Simulation summary

Within DFT-r2SCAN, tetragonal Ta4Ru5Zn (P4/mmm) is found to have a reflectivity (450 nm) of 54 %, a reflectivity (550 nm) of 53 %, a reflectivity (633 nm) of 51 % and a reflectivity (650 nm) of 51 %.

orthorhombic La2IrSi3 (Fmmm) was studied in DFT-r2SCAN, where its reflectivity (450 nm) equals 46 %, its reflectivity (550 nm) equals 48 %, its reflectivity (633 nm) equals 48 % and its reflectivity (650 nm) equals 47 %.

Within DFT-r2SCAN, cubic Sc7Al (Fm-3m) is found to have a reflectivity (450 nm) of 42 %, a reflectivity (550 nm) of 54 %, a reflectivity (633 nm) of 62 % and a reflectivity (650 nm) of 64 %.

Within DFT-r2SCAN, K2NiF4-type Ba2RuO4 is found to have a reflectivity (450 nm) of 19 %, a reflectivity (550 nm) of 20 %, a reflectivity (633 nm) of 16 % and a reflectivity (650 nm) of 16 %.

Within DFT-r2SCAN, Ta2Nb5Pt (I4/mmm) is found to have a reflectivity (450 nm) of 60 %, a reflectivity (550 nm) of 64 %, a reflectivity (633 nm) of 67 % and a reflectivity (650 nm) of 67 %.

Within DFT-r2SCAN, orthorhombic CaZnGe (Pnma) is found to have a reflectivity (450 nm) of 58 %, a reflectivity (550 nm) of 53 %, a reflectivity (633 nm) of 50 % and a reflectivity (650 nm) of 50 %.

orthorhombic Ta3AlN (Cmcm) was studied in DFT-r2SCAN, where its reflectivity (450 nm) equals 51 %, its reflectivity (550 nm) equals 54 %, its reflectivity (633 nm) equals 56 % and its reflectivity (650 nm) equals 56 %.

Within DFT-r2SCAN, Ca2Rh3As (R-3m) is found to have a reflectivity (450 nm) of 54 %, a reflectivity (550 nm) of 57 %, a reflectivity (633 nm) of 65 % and a reflectivity (650 nm) of 64 %.

Ba2Pd3ZnGe4 (P-4m2) was studied in DFT-r2SCAN, where its reflectivity (450 nm) equals 41 %, its reflectivity (550 nm) equals 57 %, its reflectivity (633 nm) equals 58 % and its reflectivity (650 nm) equals 59 %.

Within DFT-r2SCAN, monoclinic LaRhZn (C2/m) is found to have a reflectivity (450 nm) of 50 %, a reflectivity (550 nm) of 49 %, a reflectivity (633 nm) of 54 % and a reflectivity (650 nm) of 55 %.

Within r2SCAN+rVV10, La6AsP3S2 (C2/m) is found to have a reflectivity (450 nm) of 28 %, a reflectivity (550 nm) of 28 %, a reflectivity (633 nm) of 25 % and a reflectivity (650 nm) of 24 %.

orthorhombic Sr3Cu4 (Cmcm) was studied in DFT-r2SCAN, where its reflectivity (450 nm) equals 55 %, its reflectivity (550 nm) equals 63 %, its reflectivity (633 nm) equals 65 % and its reflectivity (650 nm) equals 65 %.

Within DFT-r2SCAN, orthorhombic Y2ScRhGa3Ge2 (Amm2) is found to have a reflectivity (450 nm) of 54 %, a reflectivity (550 nm) of 49 %, a reflectivity (633 nm) of 51 % and a reflectivity (650 nm) of 52 %.

tetragonal Mn3Pd4Ga (I4/mmm) was studied in DFT-r2SCAN, where its reflectivity (450 nm) equals 57 %, its reflectivity (550 nm) equals 55 %, its reflectivity (633 nm) equals 56 % and its reflectivity (650 nm) equals 57 %.

tetragonal YPtZnAl2 (I4mm) was studied in DFT-r2SCAN, where its reflectivity (450 nm) equals 52 %, its reflectivity (550 nm) equals 54 %, its reflectivity (633 nm) equals 59 % and its reflectivity (650 nm) equals 61 %.

Within DFT-r2SCAN, tetragonal RhIr2Al3 (P4/mmm) is found to have a reflectivity (450 nm) of 39 %, a reflectivity (550 nm) of 43 %, a reflectivity (633 nm) of 47 % and a reflectivity (650 nm) of 48 %.

Within DFT-r2SCAN, monoclinic Y6As5F (C2/m) is found to have a reflectivity (450 nm) of 32 %, a reflectivity (550 nm) of 33 %, a reflectivity (633 nm) of 27 % and a reflectivity (650 nm) of 25 %.

Within DFT-r2SCAN, orthorhombic YHfAu6 (Pmm2) is found to have a reflectivity (450 nm) of 44 %, a reflectivity (550 nm) of 53 %, a reflectivity (633 nm) of 53 % and a reflectivity (650 nm) of 54 %.

monoclinic MgPt2Si2 (C2/m) was studied in DFT-r2SCAN, where its reflectivity (450 nm) equals 43 %, its reflectivity (550 nm) equals 47 %, its reflectivity (633 nm) equals 48 % and its reflectivity (650 nm) equals 49 %.

cubic Sr2Ca6RhAg (Fm-3m) was studied in DFT-r2SCAN, where its reflectivity (450 nm) equals 50 %, its reflectivity (550 nm) equals 59 %, its reflectivity (633 nm) equals 59 % and its reflectivity (650 nm) equals 61 %.

SrLa2Pt9 (R-3m) was studied in DFT-r2SCAN, where its reflectivity (450 nm) equals 51 %, its reflectivity (550 nm) equals 57 %, its reflectivity (633 nm) equals 59 % and its reflectivity (650 nm) equals 59 %.

tetragonal BaMgRh (P4/nmm) was studied in DFT-r2SCAN, where its reflectivity (450 nm) equals 52 %, its reflectivity (550 nm) equals 51 %, its reflectivity (633 nm) equals 57 % and its reflectivity (650 nm) equals 57 %.

tetragonal YSc5Rh4 (P4/mmm) was studied in DFT-r2SCAN, where its reflectivity (450 nm) equals 37 %, its reflectivity (550 nm) equals 46 %, its reflectivity (633 nm) equals 53 % and its reflectivity (650 nm) equals 54 %.

CaCo4P2 (P42/mnm) was studied in DFT-r2SCAN, where its reflectivity (450 nm) equals 52 %, its reflectivity (550 nm) equals 52 %, its reflectivity (633 nm) equals 57 % and its reflectivity (650 nm) equals 58 %.

tetragonal Ta5Ga2Ge (I4/mcm) was studied in DFT-r2SCAN, where its reflectivity (450 nm) equals 45 %, its reflectivity (550 nm) equals 48 %, its reflectivity (633 nm) equals 50 % and its reflectivity (650 nm) equals 51 %.

Within DFT-r2SCAN, La2RhIrGe4 (Amm2) is found to have a reflectivity (450 nm) of 41 %, a reflectivity (550 nm) of 45 %, a reflectivity (633 nm) of 48 % and a reflectivity (650 nm) of 50 %.

orthorhombic Hf2Ir5Sn (Pbam) was studied in DFT-r2SCAN, where its reflectivity (450 nm) equals 54 %, its reflectivity (550 nm) equals 53 %, its reflectivity (633 nm) equals 52 % and its reflectivity (650 nm) equals 52 %.

Within DFT-r2SCAN, tetragonal Y5GeAs4 (I4/m) is found to have a reflectivity (450 nm) of 31 %, a reflectivity (550 nm) of 31 %, a reflectivity (633 nm) of 32 % and a reflectivity (650 nm) of 33 %.

Within DFT-r2SCAN, monoclinic La2Rh2Sn3 (C2/m) is found to have a reflectivity (450 nm) of 47 %, a reflectivity (550 nm) of 51 %, a reflectivity (633 nm) of 51 % and a reflectivity (650 nm) of 51 %.

Within DFT-r2SCAN, Mg7Au2Sn (I4/mmm) is found to have a reflectivity (450 nm) of 73 %, a reflectivity (550 nm) of 70 %, a reflectivity (633 nm) of 60 % and a reflectivity (650 nm) of 60 %.

Within DFT-r2SCAN, NiPd4Ag (P4/mmm) is found to have a reflectivity (450 nm) of 60 %, a reflectivity (550 nm) of 65 %, a reflectivity (633 nm) of 68 % and a reflectivity (650 nm) of 69 %.

Ti3RhC (Imma) was studied in DFT-r2SCAN, where its reflectivity (450 nm) equals 47 %, its reflectivity (550 nm) equals 46 %, its reflectivity (633 nm) equals 49 % and its reflectivity (650 nm) equals 49 %.